- tetragonal Cd2 Mg3 Te6 Zn1 [P-4m2, no. 115]: PET-OMat-S (machine-learned potential) lowest q = 0 optical phonon frequency ν_opt (minus sign if imaginary) 27.78 cm⁻¹, mean phonon thermal conductivity κ_ph at a temperature of 300 K 4.749 W/(m K), κ_L (⊥ c, 300 K) 5.316 W/(m K), lattice thermal conductivity κ_L along c at 300 K 3.615 W/(m K), lattice thermal conductivity (κ_xx + κ_yy + κ_zz)/3 at 300 K with one isotope per element 4.868 W/(m K)
- orthorhombic Cr1 Ru5 [Cmmm, no. 65]: DFT (PBEsol) lowest q = 0 optical phonon frequency ν_opt (minus sign if imaginary) 125.4 cm⁻¹
- trigonal Pt2 S1 Se5 Ta1 [P3m1, no. 156], +0.8% biaxial strain in the (0001) plane: rVV10 lowest q = 0 optical phonon frequency ν_opt (minus sign if imaginary) 21.48 cm⁻¹
- monoclinic Nb1 O4 Sc1 [C2/m, no. 12]: DFT (PBEsol) lowest q = 0 optical phonon frequency ν_opt (minus sign if imaginary) 82.17 cm⁻¹
- rhombohedral Cl6 In1 Li2 Na1 [R3, no. 146], -0.8% biaxial strain in the (10-10) plane: PET-OMat-S (machine-learned potential) lowest q = 0 optical phonon frequency ν_opt (minus sign if imaginary) 77.02 cm⁻¹
- rhombohedral Ga3 In1 Se2 Te2 [R3m, no. 160], +1% biaxial strain in the (0001) plane, other dimensions held: rVV10 lowest q = 0 optical phonon frequency ν_opt (minus sign if imaginary) 18.65 cm⁻¹
- orthorhombic Al3 Sn1 Ta2 [Fmmm, no. 69]: optB88-vdW lowest q = 0 optical phonon frequency ν_opt (minus sign if imaginary) 24.75 cm⁻¹
- cubic Co2 Sc1 Sn1 [Fm-3m, no. 225], at 20 GPa: DFT (r2SCAN) lowest q = 0 optical phonon frequency ν_opt (minus sign if imaginary) 232.8 cm⁻¹
- cubic Co2 Nb1 Pt1 [Fm-3m, no. 225]: hybrid DFT (HSE06) lowest q = 0 optical phonon frequency ν_opt (minus sign if imaginary) 150.4 cm⁻¹
- orthorhombic As4 B1 In3 [Pmm2, no. 25]: MACE-MPA-0 (machine-learned potential) lowest q = 0 optical phonon frequency ν_opt (minus sign if imaginary) 47.81 cm⁻¹
- CdZn5S6 [R3m]: DFT (PBEsol) lowest q = 0 optical phonon frequency ν_opt (minus sign if imaginary) 34.67 cm⁻¹, mean phonon thermal conductivity κ_ph at a temperature of 300 K 13.05 W/(m K), κ_L (⊥ c, 300 K) 15.09 W/(m K), lattice thermal conductivity κ_L along c at 300 K 8.982 W/(m K), lattice thermal conductivity (κ_xx + κ_yy + κ_zz)/3 at 300 K with one isotope per element 14.07 W/(m K)
- AlB2-type YSi2, +3.6% shear strain between [0001] and [1-100]: vdW-DF-cx lowest q = 0 optical phonon frequency ν_opt (minus sign if imaginary) 126.2 cm⁻¹